First-principles data

At the r2SCAN+rVV10 level, a free-standing (001) film of 6 cation layers cut from α-PbO2-type (Pbcn) TiO2 (indexed on a 4.5 × 5.5 × 4.9 Å cell, 2×1 cell, with 3 H2O taken up on each face per 50 Å² cell) (remark: not checked against measurements) shows a layer-resolved ECoN averaged over both slab faces, cation layer 1 from the surface of 5.2, a layer-resolved ECoN averaged over both slab faces, cation layer 2 from the surface of 5.5 and a layer-resolved ECoN averaged over both slab faces, cation layer 3 from the surface of 5.5.
According to DFT (r2SCAN), Au_Mg in MgO (total magnetic moment 1 μB for q = +2 and 2 μB for q = +1) (remark: the spin is unsure; such values missed their lab check) has a full width at half maximum of the emission band at 0 K for electron capture at charge +2 of 0.79 eV.
At the HSE06 ΔSCF on r2SCAN geometries level, the metal atom (of those within 4 Å) whose 1s level changes most at an O vacancy (charge +2) in amorphous mixed oxide of indium, gallium and zinc in the atomic proportions 2:1:1 (remark: not checked against measurements; a learned potential made the glass; without the cell's charged background, about 0.2 eV higher per unit of positive charge; most sites include a lasting rearrangement of the glass) shows an average Ga 2p binding energy shift for 5 sites occupied by Ga, with respect to the Ga average in the defect-free film of 0.42 eV, a lower end of the range of Ga 2p binding-energy shifts ΔE_b at 5 Ga sites (zero at the Ga mean of the film without defects) of -0.15 eV and a maximum ΔE_B(Ga 2p) over 5 Ga-occupied sites, referenced to the mean for Ga in the defect-free film of 0.98 eV.
According to PBEsol on HSE06 geometries, a N_O-Ca_Hf pair in monoclinic HfO₂ (space group P2₁/c) (charge +2, spin 1/2, on the O site with 3 Hf at a mean 2.08 Å, about C1 symmetry, nucleus: O with 1 N at 1.36 Å, 2 Hf at 2.12 to 2.40 Å and 1 Ca at 2.29 Å, 1.36 Å from the atom with the most spin) has a ¹⁷O A_iso of -5.70 MHz, an axial component of the ¹⁷O hyperfine tensor, (A∥ − A_iso)/2 of -22.5 MHz, an oxygen-17 quadrupole coupling constant (QCC) of -10.2 MHz and a net spin within the atom's Voronoi cell of 0.130 electrons.
According to LAK on r2SCAN geometries, an O atom (bonded to 3 Ga; 2.91 Å from the defect) at an O vacancy holding two H (charge +2; as one H on metal and a hydroxyl; the missing O was bonded to 3 Ga; nearest metals Ga at 1.9 Å, Ga at 2.0 Å, Ga at 2.4 Å, In at 3.3 Å and Ga at 3.3 Å) in amorphous InGaO_x (In/Ga = 1/1) (remark: such values missed their lab check; a learned potential made the glass) has an oxygen-17 quadrupolar coupling C_Q of 5.81 MHz.
At the hybrid DFT (HSE06) level, a Sr_Zr-Nb_Zr pair in monoclinic ZrO₂ (charge 0, spin 1/2, about C1 symmetry, nucleus: Zr with 7 O at 2.03 to 2.25 Å, 3.12 Å from the atom with the most spin) (remark: this charge is never the stable one; the isotropic part is numerically unsure by about 3 MHz; the isotropic part lacks core polarization) shows a ⁹¹Zr Fermi contact term A_iso of 4.32 MHz.
According to DFT (r2SCAN), a Ga atom (bonded to 4 O; 2.63 Å from the defect) at interstitial H (charge +1; as a hydroxyl; nearest metals Ga at 2.6 Å, In at 2.7 Å, In at 2.7 Å, Zn at 3.2 Å and Ga at 3.2 Å) in amorphous mixed oxide of indium, gallium and zinc in the atomic proportions 2:3:1 (remark: such values missed their lab check; a learned potential made the glass; includes a lasting rearrangement of the glass) has a ⁷¹Ga quadrupolar coupling constant C_Q of 15.9 MHz and an asymmetry η_Q of the quadrupole coupling tensor of 0.80.
At the hybrid DFT (HSE06) level, oxygen vacancy (V_O) in the vicinity of the HfO₂/Ge(001) interface (0.4 Å into the amorphous HfO2 from interface 1, the upper (001) face of Ge against HfO2, at a site bonded to 2 Ge + 1 Hf, Fermi level at the VBM of Ge, against O2 molecules) (remark: one site in one model; a nearby site is lower; a lower state of another sort isn't counted; includes a wider rearrangement of the stack; a lower structure may be missing; a broken-symmetry spin state; not checked against measurements) shows a formation energy of the +2 charge state of 3.38 eV.
According to DFT (r2SCAN), Ga_Zn-doped cubic ZnS (F-43m) at 6.25% Zn-site occupancy (1.6×10^21 cm^-3) (without spin-orbit coupling, periodic arrangement of neutral dopant atoms, undoped bulk r2SCAN cell dimensions) (remark: not checked against measurements; its carriers are neither clearly free nor bound) has a VBM energy of the doped crystal relative to the pristine VBM, after alignment at the host cores of -0.027 eV, a spectral weight retained by the valence band edge of 98 %, a Ga character of the VBM of 0.5 % and a VBM exchange splitting ΔE_ex (minority − majority) of 0.027 eV.
According to HISS, a Mg_Si-F_O pair in low quartz (SiO₂) (total magnetic moment 0 μB for q = +1 and 1 μB for q = 0) (remark: it has rearranged away from the named sites; a lower electronic state was found; one vibration describes it poorly; from an extrapolated curve; such barriers missed their lab check, and real ones can be far lower) has an E_b,n (classical, CC diagram, q = +1 before capture) of 0.08 eV.
At the DD-r2SCAN level, a Hᵢ-F_O pair in HfZrO₄ (space group Pc) (O site, CN = 1 Hf + 2 Zr, ⟨d⟩ = 2.11 Å, M = 1 μB (q = +1) and 0 μB (q = 0), metastable geometry for q = 0) (remark: one charge is never the lowest (negative U); the host also self-traps holes; such values missed their lab check) shows a vertical luminescence energy for valence-band hole capture, initial defect charge 0 of 4.26 eV.
According to HSE06 on r2SCAN geometries, an In atom (bonded to 5 O; 3.61 Å from the defect) at an O vacancy (charge +2; the missing O was bonded to 2 In and 2 Zn; nearest metals In at 2.1 Å, Zn at 2.2 Å, In at 2.6 Å, Zn at 2.8 Å and In at 3.4 Å) in amorphous mixed oxide of indium, gallium and zinc in the atomic proportions 5:1:3 (remark: such values missed their lab check, which had only other elements; a learned potential made the glass) has a ¹¹⁵In NQCC (C_Q) of 133 MHz.